When Cl atom transfer from adsorbed SiClN(CH₃)₂ to the Si-terminated TaSi₂(101̄2) surface, leaving SiN(CH₃)₂* is calculated with harmonic transition-state theory on rev-vdW-DF2 (remark: this method missed its lab check on barriers), the decadic logarithm of the forward rate coefficient in s⁻¹ at 200 °C is 6.4, the decadic logarithm of the forward rate coefficient in s⁻¹ at 300 °C is 7.6, the decadic logarithm of the forward rate coefficient in s⁻¹ at 400 °C is 8.5 and the 300 °C reverse rate constant per site at unit coverages, log10(k/s⁻¹) is 5.3.
When a single Ru impurity atom in fluorosilicate glass (FSG) (SiOF) with 7% F (charge 0, mean over cells) is calculated with HSE06 on r²SCAN geometries (remark: not checked against measurements; the glass is a bond-switching model), the diffusion barrier for 10 Å of travel starting at the global-minimum site is 1.13 eV.
When F occupying the oxygen site in amorphous 10:1:1 In-Ga-Zn oxide is calculated with HSE (remark: a learned potential made the glass; not checked against measurements; some sites trap no further electrons; some of its traps are shallow in r2SCAN, and may ionise in a larger cell), the standard deviation over sites of the Fermi level at which charge states +1 and -1 have equal formation energy is 0.39 eV.
When a surface O atom (bonded to 2 Si; 1.5 Å below the surface's top heavy atom; one of 7 alike) of α-quartz SiO2(0001) with 9.7 geminal silanols per nm² is calculated with r²SCAN ΔSCF on r²SCAN+rVV10 geometries (remark: its lab check passed, but had no case like this), the O 1s ionization potential (IP, relative to vacuum, aligned to one experimental line) is 538.17 eV, the ΔBE(O 1s) vs. the substrate peak is 0.16 eV, the O 1s XPS shift due to initial-state effects, measured from the substrate's own peak is -0.01 eV and the core-hole screening contribution to the O 1s BE shift relative to the substrate signal is 0.17 eV.